compound; system; functional; remark; energy above the AbBcA BaAcB stacking [meV per unit cell]; interlayer separation measured between the facing planes of atoms [Å]; ΔV (top vacuum − bottom vacuum) [mV]
bilayer of α-In2Se3-type Al2Se3 (fourfold side down) midway between AbBcA BaAcB and AbBcA CbBaC stacking; registry given bottom first, anions in caps; DFT (LDA); "not checked against measurements; rough, as the gap is nearly or fully closed"; 14.97; 3.293; -3248.9